Simulation summary

Compound; Space group; Case; Theory; Remark; Result
LuLaO2; R-3m, no. 166; neutral O vacancy defect, periodic cell with 28 atoms; v2-sregTM; -; density of states within about 0.4 eV of the Fermi energy 0.273 states/eV per atom
Ni3AuIn2; P-6m2, no. 187; -; HSE06; -; density of states within about 0.4 eV of the Fermi energy 0.391 states/eV per atom
HfMo3Se2Te6; P3m1, no. 156; -; rVV10; -; density of states within about 0.4 eV of the Fermi energy 0.298 states/eV per atom
CaNi4Al8; C2/m; neutral Ni vacancy, 26-atom cell; r²SCAN+rVV10; -; density of states within about 0.4 eV of the Fermi energy 0.333 states/eV per atom
HfMo23Ge8; I-4m2, no. 119; -; r2SCAN; -; density of states within about 0.4 eV of the Fermi energy 0.472 states/eV per atom
layered perovskite SRO214; I4/mmm, no. 139; substitutional Sb impurity at the Ru site, substituted fraction x = 1/5; PBEsol; -; density of states within about 0.4 eV of the Fermi energy 0.377 states/eV per atom
TiRuAgAl; I-4m2, no. 119; -; r2SCAN; -; density of states within about 0.4 eV of the Fermi energy 0.698 states/eV per atom
MgSc2Br6; C2/m, no. 12; neutral Sc interstitial, periodic cell with 27 atoms; r²SCAN+D3(BJ); -; density of states within about 0.4 eV of the Fermi energy 0.440 states/eV per atom
Ti2Sn3S6Se4; P-1, no. 2; -; HISS; -; density of states within about 0.4 eV of the Fermi energy 0.022 states/eV per atom
Ti10PtSb5; I422, no. 97; neutral Ti vacancy defect (6-fold site), periodic cell with 32 atoms; LDA; -; density of states within about 0.4 eV of the Fermi energy 1.066 states/eV per atom
Ti4Nb2Ni9; Cm, no. 8; -; r²SCAN+rVV10; -; "density of states within about 0.4 eV of the Fermi energy 0.854 states/eV per atom; mixing enthalpy with respect to C2/m Ti2Ni3 and C2/m Nb2Ni3 3.838 meV per atom"
La2Ru3CoGa4; C222, no. 21; substitutional Ir impurity at the Ru site (site 2 of 3), substituted fraction x = 1/9; r²SCAN+SOC; doubtful: the average over energy may be far from the value at the Fermi level itself, and can even change the other way; density of states within about 0.4 eV of the Fermi energy 0.599 states/eV per atom